Calculated properties

r2SCAN+rVV10 gives Cs2ScTe3 [Cmcm] an optical reflectivity R at 450 nm of 21 %, an optical reflectivity R at 550 nm of 17 %, an optical reflectivity R at 633 nm of 22 % and an optical reflectivity R at 650 nm of 24 %.
DFT-r2SCAN predicts that Ca3Ga2Si2 [Immm] has an optical reflectivity R at 450 nm of 44 %, an optical reflectivity R at 550 nm of 42 %, an optical reflectivity R at 633 nm of 40 % and an optical reflectivity R at 650 nm of 39 %.